Computed values

DFT-r2SCAN predicts that a Br substitutional on S (site 4 of 4) in ordered Hg0.25Zn0.75S in P3m1, trigonal ((0001) biaxial strain ε∥ = +0.75% (ordered-cell indexing), 6.25% Br) has a theoretical widest gap near the Fermi level of 0.783 eV and a theoretical gap between filled and empty levels of 0.000 eV.
TPSS predicts that neutral Bi on the Te site in a sheet of Bi2Te2Se (35-atom host supercell) has a theoretical widest gap near the Fermi level of 0.786 eV and a theoretical gap between filled and empty levels of 0.000 eV.
DFT (LDA) gives a neutral vacancy on the O sublattice (next to 1 Cd, 1 Mg and 2 Zn) in Mg2CdZnO4 in Pm, monoclinic (+0.8% biaxial strain in the (001) plane of the ordered structure, 32-atom supercell) a theoretical widest gap near the Fermi level of 1.712 eV and a theoretical gap between filled and empty levels of 1.712 eV.
Experimentally, undoped KI (Fm-3m) has a band gap of 6.3 eV (direct). r2SCAN0 gives a Se substitutional on I in KI (potassium iodide) in Immm, orthorhombic ((110)-oriented, in-plane biaxial strain of -2.25%, 1 of 16 sites doped) a theoretical widest gap near the Fermi level of 2.917 eV, a theoretical gap between filled and empty levels of 2.757 eV, a net spin moment of the cell of 1 μB and a largest spin moment on one atom of 0.515 μB.
DFT-PBE gives an As substitutional on O in Li8S3O in Pm-3m, cubic (site fraction 1/4) a theoretical widest gap near the Fermi level of 2.230 eV and a theoretical gap between filled and empty levels of 0.000 eV.
DFT-PBEsol predicts that a neutral vacancy on the Hg sublattice (site 1 of 2) in MgCd2Hg3S6 in Cm, monoclinic (36-atom host supercell) has a theoretical widest gap near the Fermi level of 0.659 eV and a theoretical gap between filled and empty levels of 0.000 eV.
HSE03 gives V substituting for Ti in RbKTiCl6 in F-43m (1 in 4) (remark: doubtful) a theoretical widest gap near the Fermi level of 2.210 eV.
HSE06@PBE predicts that P substituting for O (site 1 of 5) in HfWO5 in Pmc21 (10% P) has a theoretical widest gap near the Fermi level of 1.954 eV, a theoretical gap between filled and empty levels of 1.954 eV, a net spin moment of the cell of 1 μB and a largest spin moment on one atom of 0.316 μB.